crystal & symmetry & system & method & remark & result \\
\hline
Hg$_{3}$AsSe$_{4}$I & P6$_{3}$mc, No. 186 & - & DFT-PBEsol & doubtful & direction-averaged hole mass m$_{h}$ (harmonic mean) 1.056 mₑ \\
GaAlNAs & P$\bar{6}$m2, No. 187 & - & PET-OMAD-S (machine-learned potential) & - & E$_{f}$ 0.23 eV/atom \\
ordered Si$_{0.1}$Ge$_{0.9}$ & Imm2, No. 44 & -1.5% biaxial strain in the (100) plane & HSEsol & doubtful: the step to a band edge, which was taken from another method's bands, may not hold here & calculated E$_{g}$ 0.70 eV \\
FePt$_{3}$Ni$_{2}$ & P2/m, No. 10 & - & DFT-PBEsol & - & E$_{f}$ -0.14 eV/atom \\
TiW$_{2}$Ta$_{2}$ & Cm, No. 8 & - & EAM (force field) & - & mean atomic volume 17.0 Å³/atom \\
Ba2TiNbO6 & P4/mmm & - & DFT-PBE & doubtful: it includes the strain energy of another functional's geometry & E$_{f}$ -3.09 eV/atom \\
In3GaNAs3 & Pmm2 & - & DFT-PBEsol & - & Θ$_{D}$ (elastic) 267.0 K \\
NaLaGe$_{2}$O$_{6}$ & I$\bar{4}$2m, No. 121 & - & MACE-MPA-0 (machine-learned potential) & - & E$_{f}$ -2.25 eV/atom \\
RuNiAl$_{2}$ & P4/mmm, No. 123 & +4.5% shear strain between [100] and [001] & DFT-PBE & without LO-TO splitting & top zone-centre optical mode 377 cm⁻¹ \\
A15 Nb3Pt & Pm-3n & at 4 GPa & WC & - & mean density of states in a window of roughly ±0.2 eV centred on E$_{F}$ 1.182 states/eV per atom \\
FeCo$_{6}$Pt & P4/mmm, No. 123 & -0.75% biaxial strain in the (110) plane & DFT-PBE & - & net magnetization 1.59 μB per atom \\
Li$_{2}$NbAsO$_{6}$ & R3, No. 146 & - & MACE-MPA-0 (machine-learned potential) & - & isotropic shear modulus μ (Hill approximation) 30.61 GPa; Young's modulus (Voigt–Reuss–Hill average) 80.75 GPa; elastic stiffness c11 196.4 GPa; elastic stiffness c12 90.78 GPa; elastic stiffness c13 16.25 GPa; elastic stiffness c33 99.69 GPa \\